With r2SCAN+D3(BJ), we obtain for neutral interstitial H in Ba₄Bi₂O (P2₁/m) (28-atom cell, from the pure elements) a defect formation energy of 0.5 eV.

With r²SCAN, we obtain for the (101̄0) BaGdO₃ surface (R3̄c) (3.6 Å film) (remark: doubtful: the cells may differ in a second way, such as a distortion that only some of them made, so their differences needn't come from the stated change) an ionization potential of 4.1 eV.

With HSE06, we obtain for the (001) facet of lead sesquioxide (Pb₂O₃) (P2₁/c) (14.4 Å film) a theoretical band gap of 2.0 eV.

With HSE06, we obtain for the (112̄0) YScCTe surface (P6₃mc) (9.2 Å film) a theoretical band gap of 1.0 eV.

With PBEsol, we obtain for a neutral missing Mg atom in Ba₃Mg₂In₇ (C2/m) (36-atom cell) a density of states within about 0.4 eV of the Fermi level of 0.480 states/eV per atom.

With SOGGA, we obtain for a neutral Ba vacancy (8-fold site) in Ba6Ni5O15 (R32) (26-atom cell, from the pure elements) (remark: doubtful: it includes the strain energy of another functional's geometry) a defect formation energy of 6.7 eV.

With HSE06, we obtain for the (101̄0) Mg₃La₃AuIn₂ surface (P6̄2m) (6.6 Å film) a work function of 2.7 eV.

With vdW-DF2, we obtain for Ta substituting for Mo (15-fold site) in Mo3NiB3 (Cmcm) (1 in 18) (remark: doubtful: it includes the strain energy of another functional's geometry) a substitution energy of -0.7 eV.

With vdW-DF, we obtain for a vanadium dopant on an Al site in aluminum oxide (Al₂O₃) (Pbcn) (1 in 16) a net spin moment of the cell of 2 μB and a largest spin moment on one atom of 1.772 μB.

With PBEsol, we obtain for In₂Al (C2/c) a density of states within about 0.2 eV of the Fermi level of 0.434 states/eV per atom.

Calculations on an In dopant on a Zn site (next to 4 Ta and 8 Zn) in TaCuZn₂ (P4mm) (1 in 16) with PBEsol yield a substitution energy of 0.5 eV.

With r2SCAN+rVV10, we obtain for FePt₂Ni (I4̄m2) a density of states within about 0.2 eV of the Fermi level of 0.767 states/eV per atom, a mean Fermi velocity of 3.190 10⁵ m/s, a spin polarisation near the Fermi level of -56.73 % and a largest spin moment on one atom of 3.381 μB.

Calculations on the (100) RhNi surface (I4₁/amd) (3.6 Å film) with HSE06 (remark: doubtful) yield a work function of 4.6 eV.

Calculations on the (010) RhAsS surface (Pca2₁) (17.3 Å film) with r²SCAN yield an ionization potential of 5.0 eV.

With PBEsol, we obtain for Ta₂MnSe₄ (P1̄) a lattice constant a of 3.421 Å, a lattice constant b of 6.269 Å and a lattice constant c of 7.107 Å.

With PBEsol+U, we obtain for a film, in (010) orientation, of RbCo₃O₆ (about 13 Å thick (on the ordered crystal's own axes), with Ir for the outermost Co) a net moment of 0.6 μB per atom.

With r²SCAN, we obtain for neutral antisite Ni on the Cu sublattice in Ni₄CuAl₃ (P4/mmm) (32-atom cell) a density of states within about 0.4 eV of the Fermi level of 0.536 states/eV per atom.

Calculations on CsLiCdO2 (P-1) with HSEsol yield a mean electron mass of 0.34 electron masses.

Calculations on a Ta dopant on a W site in Nb₃WC₄ (R3̄m) (1 in 4) with r²SCAN yield a density of states within about 0.4 eV of the Fermi level of 0.356 states/eV per atom.

With r²SCAN, we obtain for a Co dopant on an In site in CuAu-ordered copper indium sulfide (1 in 8) a lattice constant a of 3.897 Å, a lattice constant c of 5.461 Å, a mean distance from the doped site to its 4 nearest neighbours of 2.290 Å and a change in volume per atom of -2.252 %.

Calculations on L12 TmAl₃ with PBEsol yield a net moment of 0.3 μB per atom.

With r²SCAN, we obtain for the (010) Li₂NiO₃ surface (C2/m) (8.4 Å film) a net moment of 0.3 μB per atom.

Calculations on a Ge dopant on a Si site (5-fold site) in LaFeSi₂ (Cmcm) (1 in 16) with PBEsol yield a density of states within about 0.4 eV of the Fermi level of 0.638 states/eV per atom.

Calculations on RbSbF3Br (P-1) with HSE06 yield a lattice constant a of 4.591 Å, a lattice constant b of 7.843 Å and a lattice constant c of 9.029 Å.